First-principles data

gaseous SiCl2Br (name: bromodichlorosilyl radical) was studied in binary-encounter-Bethe (BEB) theory on G0W0 levels//ωB97X-D3(BJ) (remark: not checked against measurements), where its total electron-impact ionization cross section at 10 eV equals 0.0781 Å², its total electron-impact ionization cross section at 12 eV equals 0.417 Å², its total electron-impact ionization cross section at 15 eV equals 2.26 Å², its total electron-impact ionization cross section at 20 eV equals 5.84 Å², its total electron-impact ionization cross section at 30 eV equals 10.4 Å² and its total electron-impact ionization cross section at 50 eV equals 13.6 Å².
gaseous Si(NMe2)(OH) (name: (dimethylamido)(hydroxo)silicon) was studied in binary-encounter-Bethe (BEB) theory on G0W0 levels//ωB97X-D3(BJ) (remark: not checked against measurements), where its total electron-impact ionization cross section at 10 eV equals 0.327 Å², its total electron-impact ionization cross section at 12 eV equals 1.02 Å², its total electron-impact ionization cross section at 15 eV equals 2.35 Å², its total electron-impact ionization cross section at 20 eV equals 5.33 Å², its total electron-impact ionization cross section at 30 eV equals 9.63 Å² and its total electron-impact ionization cross section at 50 eV equals 13.1 Å².
Within binary-encounter-Bethe (BEB) theory on Hartree-Fock orbitals with an ωB97M-V threshold, gaseous Zr(OMe)4(NHMe2) (name: (dimethylamine)tetramethoxozirconium) (remark: not checked against measurements) is found to have a total electron-impact ionization cross section at 10 eV of 0.249 Å², a total electron-impact ionization cross section at 12 eV of 1.06 Å², a total electron-impact ionization cross section at 15 eV of 3.37 Å², a total electron-impact ionization cross section at 20 eV of 9.14 Å², a total electron-impact ionization cross section at 30 eV of 18.6 Å² and a total electron-impact ionization cross section at 50 eV of 27.2 Å².
gaseous Zr(tBu)Cl3 (name: (tert-butyl)trichlorozirconium) was studied in binary-encounter-Bethe (BEB) theory on G0W0 levels//ωB97X-D3(BJ) (remark: not checked against measurements), where its total electron-impact ionization cross section at 10 eV equals 0.129 Å², its total electron-impact ionization cross section at 12 eV equals 0.481 Å², its total electron-impact ionization cross section at 15 eV equals 3.60 Å², its total electron-impact ionization cross section at 20 eV equals 9.96 Å², its total electron-impact ionization cross section at 30 eV equals 18.5 Å² and its total electron-impact ionization cross section at 50 eV equals 25.1 Å².